1. m-HfO<sub>2</sub>, interstitial palladium atom (Pd<sub>i</sub>): DD-RSH-CAM (remark: this charge state isn't settled) minimum Pd–O interatomic distance in charge state +4 1.92 angstrom, minimum Pd–O interatomic distance in charge state +3 1.95 angstrom, minimum Pd–O interatomic distance in charge state +2 1.97 angstrom, minimum Pd–O interatomic distance in charge state +1 2.09 angstrom, minimum Pd–O interatomic distance in charge state 0 2.08 angstrom, minimum Pd–O interatomic distance in charge state -2 2.13 angstrom
2. alpha-quartz SiO<sub>2</sub>, interstitial palladium atom (Pd<sub>i</sub>): DFT (r2SCAN) minimum Pd–O interatomic distance in charge state +2 2.13 angstrom, minimum Pd–O interatomic distance in charge state +1 2.13 angstrom, minimum Pd–O interatomic distance in charge state 0 2.07 angstrom, minimum Pd–Si interatomic distance in charge state -1 2.27 angstrom, minimum Pd–Si interatomic distance in charge state -2 2.28 angstrom